Calculated properties

CuGaPtZn [F-43m, No. 216], on the lattice of PtCuGaAl by DFT-r2SCAN → calculated band gap 0.0 eV
CuCd2GaTe4 [Pmn21] by GW (G0W0@r2SCAN) → calculated band gap 1.3 eV
F6HfLi2 [P-31m, No. 162] by SCAN+rVV10 → calculated band gap 8.3 eV
C6H8B2Se4 [P-1, No. 2] by DD-PBE0 → calculated band gap 4.2 eV
O3ScY [Pnma, No. 62], -1% uniaxial strain along [001] by GW (G0W0@r2SCAN) → calculated band gap 6.8 eV; vs experiment: O3ScY (phase not stated): band gap = 5.8 eV (film, co-sputtered on Ge)
MgVF6 [Fm-3m] by LDA+U → calculated band gap 0.0 eV
Ge3Te4 [R-3m, No. 166] by rev-vdW-DF2 → calculated band gap 0.0 eV
6R-Se2Ta, at 1.5 GPa by DFT (LDA) → calculated band gap 0.0 eV; vs experiment: Se2Ta (2H, P63/mmc) at ambient pressure: band gap = 0 eV (a metal, no gap)